| formula | space group | case | functional | remark | result | lab value |
|---|---|---|---|---|---|---|
| NbW2Mo9 | Immm | biaxial ε_∥ = -0.75%, (010) plane | PBEsol | - | lowest q = 0 optical phonon frequency ν_opt (minus sign if imaginary) 138.4 cm^-1 | - |
| KTlS3 | Cmc2_1 | - | LDA | - | hole eff. mass (directional harmonic avg.) 1.129 mₑ | - |
| Sr2OTe | P4/nmm | - | HSE06 | - | computed bandgap energy 2.8 eV | - |
| In5Ga2Sb5As2 | R3m | at 3 GPa | SevenNet-0 (machine-learned potential) | without LO-TO splitting | maximum zone-center phonon frequency (no LO-TO splitting) 201 cm^-1 | - |
| ordered In0.75Al0.25As0.75Sb0.25 | R3m | - | HSE06 | - | volume per atom 29 Å³ per atom | - |
| R-Nb2O5 | - | uniaxially strained by -1% along [001] | r2SCAN | - | lowest q = 0 optical phonon frequency ν_opt (minus sign if imaginary) 121.6 cm^-1; ε_∞ (isotropic average) 4.827; direction-averaged n(0) 2.197 | unstrained Nb2O5 (B, C2/c): refractive index 2.64 (at 632.8 nm) |
| Si3Ge | C2/m | - | PBEsol+SOC | doubtful: it includes the strain energy of another functional's geometry | ΔE_f 0.0 eV per atom | - |
| CsKO2Cl | Cm | - | SOGGA | - | ΔE_f -1.2 eV per atom | - |